Computed values

## SnSi₄C₅ (P3m1), +1.6% (0001) biaxial strain, out-of-plane dimension fixed
PBE0@PBE results
calculated bandgap: 2.3 eV

## TaW2CN2 (P3m1), at 2 GPa
r2SCAN results
V/N: 12 A^3/atom

## Zn₆SeS₂Te₃ (P31m), biaxially strained by -1.6% in the (0001) plane
PET-OMat-S (machine-learned potential) results
V/N: 25 A^3/atom

## Mn₂Ta Laves phase
r2SCAN results
remark: without LO-TO splitting
highest optical phonon frequency at Γ: 305 cm^-1

## SnGeS₂ (Pmn2₁), +3.6% shear, axes [001] and [100]
PBEsol0 results
calculated min. direct gap: 2.193 eV

## SnGe₈Si (Cm)
PET-OMat-S (machine-learned potential) results
formation enthalpy: 0.0 eV/atom

## Ga₃NO₃ (R-3m), [11-20] axis strained uniaxially by -1%
CHGNet 0.3.0 (machine-learned potential) results
V/N: 11 A^3/atom

## Pb₃SnC₂Ge₂ (P3m1)
SCAN results
remark: doubtful: it includes the strain energy of another functional's geometry
formation enthalpy: 0.9 eV/atom